Simulation summary

Crystal & Symmetry & Case & Theory & Remark & Result \\
\hline
RaWF6 & R-3m, #166 & neutral F self-interstitial, supercell size: 24 atoms, reference: pure elements & PET-MAD-S 1.6 (machine-learned potential) & - & formation energy -4.58 eV \\
Zr2AgS4 & Fd-3m & - & r2SCAN+D3(BJ)-ATM & - & N(E) within ~0.4 eV of E_F 0.395 states/eV per atom \\
YSc3In4N8 & R3m, #160 & - & r2SCAN+D3(BJ)+SOC & - & E_form -1.08 eV/atom \\
MgCdZn2Te4 & Amm2, #38 & Hg-on-Zn substitution, on 1 of 8 sublattice sites & r2SCAN & - & energy of substitution 0.72 eV \\
Al5B2N7 & R3m, #160 & C-on-N substitution (site 5 of 7), 3.57% C doping & PBEsol & doubtful & net μ_spin per cell 0.120 μB; largest on-site spin moment 0.031 μB \\
CuAuF5 & C2/c, #15 & O-on-F substitution (next to 1 Au), on 1 of 20 sublattice sites & r2SCAN+D3(BJ) & - & a 6.755 angstrom; length of lattice vector b 8.073 angstrom; unit-cell edge length c 6.808 angstrom; avg. dopant–NN distance 1.911 angstrom; per-atom volume change ΔV/V_0 -1.342 % \\
Cs2NpBr6 & Fm-3m, #225 & (111) facet, d_slab = 19.0 Å & PBEsol+U+D3(BJ) & - & largest on-site spin moment 3.195 μB \\
CdI2 & - & isolated sheet & SCAN+rVV10 & - & E_vac − E_CBM 3.83 eV \\
NiSb2 & Pa-3, #205 & - & PBEsol & - & bulk elastic modulus 104 GPa \\
FeZn2 & Cmcm, #63 & (010) facet, d_slab = 13.9 Å & PBEsol & - & workfunction 4.34 eV \\
Mg3Cd3Zn2O8 & Amm2 & neutral Cd vacancy (site 1 of 2), 32-atom cell & SOGGA11-X & - & calculated largest energy gap near the Fermi level 2.269 eV; calculated ε(lowest unoccupied) − ε(highest occupied) 0.000 eV \\
Sr6Se2Te3S & Cm, #8 & - & LDA & doubtful: it includes the strain energy of another functional's geometry & E_form -2.05 eV/atom \\
A15 Mo3Al & - & Mg-on-Al substitution, on 1 of 8 sublattice sites & r2SCAN & - & N(E) within ~0.4 eV of E_F 0.410 states/eV per atom \\
Ba2SrIn & P4/mmm, #123 & Sn-on-In substitution, 25% Sn doping & r2SCAN & doubtful: the k-mesh, or the interpolation on it, may be too coarse & a 4.329 angstrom; unit-cell edge length c 10.73 angstrom; per-atom volume change ΔV/V_0 -0.229 % \\
La2OsRhSi4 & Pm, #6 & - & PBEsol & - & V/N 18.6 Å³/atom \\
K2TlBr3 & Immm, #71 & (001) facet, d_slab = 13.9 Å & LAK & doubtful: it includes the strain energy of another functional's geometry & E_surf 0.29 J m⁻² \\
TaNi4Al5 & P4/mmm, #123 & - & HISS+SOC & - & calculated electronic band gap 0.00 eV \\
HfNi2Si2 & I4/mmm, #139 & Ru-on-Hf substitution, on 1 of 5 sublattice sites & MACE-MPA-0 (machine-learned potential) & - & energy of substitution 3.06 eV \\
ScNi2Au & P4/mmm, #123 & neutral Au-on-Ni antisite defect, supercell size: 32 atoms, reference: pure elements & r2SCAN+rVV10 & - & formation energy 0.56 eV \\
CaMgAuIn & - & (110)-oriented film, ~12 Å thick, indexed on the ordered crystal's axes, outermost In replaced by Cd & r2SCAN & - & calculated electronic band gap 0.00 eV \\
RhNbSe2Te2 & Pm & sheet, 1 layer & HSE06+D3(BJ) & doubtful & valence band maximum below the vacuum level 5.46 eV \\
NbRhPtPd & I-4m2, #119 & neutral Nb-on-Pd antisite defect, supercell size: 32 atoms, reference: pure elements & PBEsol & - & formation energy -0.14 eV \\
Cd2Zn4S3Se3 & Pm, #6 & In-on-Zn substitution (site 1 of 4), on 1 of 8 sublattice sites & r2SCAN & - & a 7.109 angstrom; length of lattice vector b 4.033 angstrom; unit-cell edge length c 9.978 angstrom; doped-site bond distance d_avg, averaged over the 4 nearest neighbours 2.626 angstrom; per-atom volume change ΔV/V_0 3.837 % \\
Ba4PdAu & C2/c, #15 & - & PBEsol & without LO-TO splitting & highest optical phonon frequency at Γ 101 cm⁻¹ \\
Fe2CuGa3 & P4/mmm & - & PBEsol & - & V/N 12.3 Å³/atom \\
TiNb2Sn & P42/mmc, #131 & Ta-on-Nb substitution, on 1 of 16 sublattice sites & PBEsol & - & N(E) within ~0.4 eV of E_F 1.240 states/eV per atom \\
Ti3Zn2Ga & P4/mmm, #123 & (101) facet, d_slab = 8.1 Å & r2SCAN+SOC & - & N(E) within ~0.2 eV of E_F 1.250 states/eV per atom \\
SrN6 & Fddd & neutral O interstitial, 56-atom cell, N-rich & HSE06 & - & formation energy 0.92 eV \\
VSn2TaTe5Se3 & Pm, #6 & - & vdW-DF-cx & doubtful: it includes the strain energy of another functional's geometry & E_form -0.31 eV/atom \\
InGa3Al2P6 & C2, #5 & (100) facet, d_slab = 17.6 Å & PBEsol & - & valence band maximum below the vacuum level 5.43 eV \\
Fe2Al & I4/mmm, #139 & (110) facet, d_slab = 10.1 Å & LDA & - & N(E) within ~0.2 eV of E_F 0.890 states/eV per atom; degree of spin polarisation around E_F -32.10 %; largest on-site spin moment 2.157 μB \\
YAl4Sn & F-43m & - & HSE06 & - & N(E) within ~0.4 eV of E_F 0.483 states/eV per atom \\